DFT results

W2MoReSe8 (Imm2), +3% biaxial strain in the (010) plane, other dimensions held | r2SCAN+D3(BJ) | mean distance to the closest neighbouring atom 2.530 angstrom | min. Se–1NN distance 2.493 angstrom | longest center-to-vertex distance in the Se coordination polyhedron 2.588 angstrom
Ba4Ni (Fdd2), +2% equibiaxial strain in (001), other strain components zero | r2SCAN meta-GGA | mean distance to the closest neighbouring atom 3.078 angstrom | min. Ni–1NN distance 3.009 angstrom | longest center-to-vertex distance in the Ni coordination polyhedron 3.217 angstrom
Ge3Si3C2 (Pmm2), -3.6% strain along the [001] axis, no transverse cell relaxation | r2SCAN meta-GGA | mean distance to the closest neighbouring atom 2.111 angstrom | min. Si–1NN distance 2.000 angstrom | longest center-to-vertex distance in the Si coordination polyhedron 2.289 angstrom
Hf8NiGe3 (P422), [100]–[001] shear strain: +4.5% | r2SCAN meta-GGA | mean distance to the closest neighbouring atom 2.700 angstrom | min. Hf–1NN distance 2.708 angstrom | longest center-to-vertex distance in the Hf coordination polyhedron 3.561 angstrom